Simulation summary

* Ga vacancy decorated with 2 H near the a-SiO2/a-InGaZnO4 heterointerface, 2.6 Å from interface 1 on the amorphous InGaZnO4 side: TASK (remark: one site in one model; one charge is only metastable; the glass itself may hold the carrier; includes a wider rearrangement of the stack; the same calculation in HSE06 missed its lab check) Fermi level above the amorphous InGaZnO4 VBM at which charge states 0 and -1 have equal formation energy -0.40 eV